Computed values

At the r2SCAN meta-GGA level, AsS3Y3 (3 1 0) in I4_132, #214 shows a specific surface energy of 0.71 J m-2.
According to r2SCAN meta-GGA, Al3HfScV (10-11) in R3m, #160 has a specific surface energy of 1.79 J m-2.
At the r2SCAN+rVV10 level, F32Ge8Hf2MoTa (2 -1 1) in P-1, #2 shows a specific surface energy of 0.12 J m-2.
According to r2SCAN meta-GGA, the (10-10) surface of Ba2Th3Sn3C in P63/mcm has a specific surface energy of 0.68 J m-2.
According to r2SCAN meta-GGA, N9Nb2Ti7 (10-17) in R-3m, #166 has a specific surface energy of 2.32 J m-2.
According to r2SCAN meta-GGA, Ru2Si (11-21) in P-62m, #189 has a specific surface energy of 2.09 J m-2.
According to r2SCAN meta-GGA, BBe4C3NSi3 (01-11) in P3m1, #156 (remark: may be polar) has a specific surface energy of 2.19 J m-2.
At the r2SCAN meta-GGA level, BaPbS2 (1 0 0) in P2_1/c, #14 shows a specific surface energy of 0.31 J m-2.